DFT results

formula	symmetry	functional	formation energy [eV/atom]
MoTlOF$_2$	P4/mmm, tetragonal	r2SCAN meta-GGA	-1.81